DFT results

compound; case; functional; remark; vertical CTL (+3 → +2) referenced to the VBM of a-InGaZnO₄ [eV]; Franck-Condon relaxation energy in charge state +2 after the vertical transition from +3 [eV]; mass-weighted structural difference between the equilibrium geometries in charge states +3 and +2 [amu^½ Å]
N-on-O substitutional defect near the amorphous Al₂O₃/amorphous InGaZnO₄ heterointerface; at a depth of 2.7 Å in amorphous InGaZnO₄ from interface 2, with 1 Ga, 2 In and 1 Zn nearest neighbors; HSE06; "one site in one model; a metastable level; a nearby site is lower; a lower state of another sort isn't counted; includes a wider rearrangement of the stack; an unsure charge correction; this method missed its lab check; includes rebonding"; 2.88; 1.38; 16.3